First-principles data

Compound & Symmetry & System & Method & Remark & Result \\
\hline
YWO$_{4}$ & #65 & (010) surface, film 3.4 angstroms in thickness & PBEsol & - & N(E) within ~0.2 eV of E$_{F}$ 0.579 states/eV per atom \\
Ti$_{3}$CuZn$_{2}$ & #123 & (110) surface, film 5.9 angstroms in thickness & PBEsol & - & N(E) within ~0.2 eV of E$_{F}$ 1.304 states/eV per atom \\
YZnSn2 & - & (100) film, about 9 Å thick, with In for the outermost Sn & r²SCAN & - & N(E) within ~0.2 eV of E$_{F}$ 0.480 states/eV per atom \\
Ta$_{4}$Nb$_{5}$ & #164 & (10$\bar{1}$0) surface, film 16.1 angstroms in thickness & r2SCAN+SOC & - & N(E) within ~0.2 eV of E$_{F}$ 1.331 states/eV per atom \\
Zr$_{2}$TiNb$_{2}$N$_{5}$ & #107 & (110) surface, film 8.8 angstroms in thickness & r²SCAN & - & N(E) within ~0.2 eV of E$_{F}$ 0.321 states/eV per atom \\
YRhAu$_{2}$ & #139 & (100) surface, film 4.0 angstroms in thickness & r²SCAN & doubtful & N(E) within ~0.2 eV of E$_{F}$ 0.490 states/eV per atom \\
TiTa$_{2}$Si$_{2}$ & #127 & - & BEEF-vdW & - & N(E) within ~0.2 eV of E$_{F}$ 0.291 states/eV per atom \\
GeSiC & I-4m2 & - & PBEsol & - & N(E) within ~0.2 eV of E$_{F}$ 0.220 states/eV per atom \\
Ca$_{2}$Zn$_{3}$ & #71 & - & HSEsol & - & N(E) within ~0.2 eV of E$_{F}$ 0.466 states/eV per atom \\
BaZnInGa$_{2}$ & #44 & (100) surface, film 11.3 angstroms in thickness & LDA & doubtful & N(E) within ~0.2 eV of E$_{F}$ 0.466 states/eV per atom \\
Mg4In3Ga2 & - & (110) film, about 8 Å thick (on the ordered crystal's own axes), with Al for the outermost In & PBEsol & - & N(E) within ~0.2 eV of E$_{F}$ 0.324 states/eV per atom \\
NbAu2Ag & P4/mmm & - & PBEsol & - & N(E) within ~0.2 eV of E$_{F}$ 0.585 states/eV per atom; avg. Fermi velocity v$_{F}$ 5.926 10⁵ m/s; shear modulus (VRH average) 50.27 GPa; Young's modulus (Voigt–Reuss–Hill average) 137.0 GPa; elastic stiffness coefficient c$_{11}$ 224.6 GPa; elastic stiffness coefficient c$_{12}$ 122.2 GPa \\
Fe$_{5}$Co$_{3}$PdNi & #99 & - & r²SCAN & doubtful: it relaxed to a cell whose proportions differ from the given one's by over 8% & N(E) within ~0.2 eV of E$_{F}$ 0.707 states/eV per atom; spin polarisation in the vicinity of the Fermi level -63.20 %; shear modulus (VRH average) 64.82 GPa; Young's modulus (Voigt–Reuss–Hill average) 174.4 GPa; elastic stiffness coefficient c$_{11}$ 237.6 GPa; elastic stiffness coefficient c$_{12}$ 144.5 GPa \\
BaSnCuSe$_{3}$ & - & (001) film, approximately 9 Å thick, indexed in the ordered unit cell, with Te on the outermost Se sites & LDA & - & N(E) within ~0.2 eV of E$_{F}$ 0.314 states/eV per atom \\
NiAgZn$_{4}$ & - & (100) film, ~13 Å thick ({001} of the parent tetragonal lattice), outermost Zn replaced by Cu & HSE06 & - & N(E) within ~0.2 eV of E$_{F}$ 0.284 states/eV per atom \\
Sc$_{6}$As$_{5}$Se & #12 & (010) surface, film 11.5 angstroms in thickness & PBEsol & - & N(E) within ~0.2 eV of E$_{F}$ 0.340 states/eV per atom \\
Ta$_{2}$PdAl$_{3}$ & #194 & (10$\bar{1}$0) surface, film 8.9 angstroms in thickness & r²SCAN & - & N(E) within ~0.2 eV of E$_{F}$ 0.637 states/eV per atom \\
MnNiN$_{2}$ & #122 & (110) surface, film 4.5 angstroms in thickness & r2SCAN+rVV10 & - & N(E) within ~0.2 eV of E$_{F}$ 0.558 states/eV per atom \\
TiVMo2N4 & P-6m2 & (11-20) surface, 7.0 Å film & r²SCAN & - & N(E) within ~0.2 eV of E$_{F}$ 0.530 states/eV per atom \\
YCuAs2 & I4/mmm & (100) surface, 3.9 Å film & GAM & - & N(E) within ~0.2 eV of E$_{F}$ 0.284 states/eV per atom \\
Pt$_{8}$PdAl$_{2}$ & #12 & (001) surface, film 5.9 angstroms in thickness & PBEsol & - & N(E) within ~0.2 eV of E$_{F}$ 0.846 states/eV per atom \\
Hf$_{2}$ZnC & #63 & (001) surface, film 6.7 angstroms in thickness & r²SCAN & - & N(E) within ~0.2 eV of E$_{F}$ 0.435 states/eV per atom \\
Ca$_{2}$AlF$_{8}$ & - & (100) film, approximately 13 Å thick, indexed in the ordered unit cell, with Mg on the outermost Ca sites & HISS & - & N(E) within ~0.2 eV of E$_{F}$ 0.443 states/eV per atom \\
Ti$_{2}$Nb$_{3}$N$_{5}$ & #12 & - & PBEsol & - & N(E) within ~0.2 eV of E$_{F}$ 0.439 states/eV per atom \\
NiAl5 & P-3m1 & (11-20) surface, 5.6 Å film & PBEsol & - & N(E) within ~0.2 eV of E$_{F}$ 0.449 states/eV per atom \\
Au6Ag5Ge & C2/m & (010) surface, 13.0 Å film & HSE06 & - & N(E) within ~0.2 eV of E$_{F}$ 0.234 states/eV per atom \\
Mg2Ag3In & Cmmm & (010) surface, 6.9 Å film & PBEsol & - & N(E) within ~0.2 eV of E$_{F}$ 0.354 states/eV per atom \\
Ca$_{3}$NiAl$_{3}$Si$_{2}$ & #189 & (10$\bar{1}$0) surface, film 11.8 angstroms in thickness & r²SCAN & - & N(E) within ~0.2 eV of E$_{F}$ 0.575 states/eV per atom \\
Ag$_{8}$Zn$_{2}$Ga & - & (001) film, approximately 12 Å thick, indexed in the ordered unit cell, with Mg on the outermost Ag sites & HSE06 & - & N(E) within ~0.2 eV of E$_{F}$ 0.240 states/eV per atom \\
Y$_{3}$Ni$_{2}$Zn & #123 & (101) surface, film 9.7 angstroms in thickness & HSE06 & - & N(E) within ~0.2 eV of E$_{F}$ 0.461 states/eV per atom \\
LuB$_{12}$ & #225 & (001) surface, film 11.1 angstroms in thickness & r2SCAN+rVV10 & - & N(E) within ~0.2 eV of E$_{F}$ 0.159 states/eV per atom \\
Ir$_{3}$Cu$_{4}$Al$_{3}$ & #10 & (100) surface, film 16.9 angstroms in thickness & r2SCAN+SOC & - & N(E) within ~0.2 eV of E$_{F}$ 0.448 states/eV per atom \\